Calculated properties

Q: What does LDA give for monoclinic HfO₂?
A: The total energy relative to the CaF₂-type structure is -56.35 meV per atom.

Task: estimate the GGA-PBEsol result for t-ZrO₂.
Answer: total energy relative to the CaF₂-type structure -21.37 meV per atom

Q: What does PET-OMat-S (machine-learned potential) give for RuSi2 (I4/mmm)?
A: The total energy relative to the CaF₂-type structure is 86.67 meV per atom.

Q: What does GGA-PBEsol give for CeO2 (P42/mnm)?
A: The total energy relative to the CaF₂-type structure is 177.1 meV per atom.